Calculated properties

Q: What does HSE06 give for rhombohedral Rb2Cu3PdF12 (R-3m, rhombohedral)?
A: The maximum absolute site-projected moment within Cu spheres is 0.82 μB.

Task: estimate the r²SCAN result for orthorhombic Li3GaAs2 (Ibam, orthorhombic).
Answer: CBM effective mass 0.34 m₀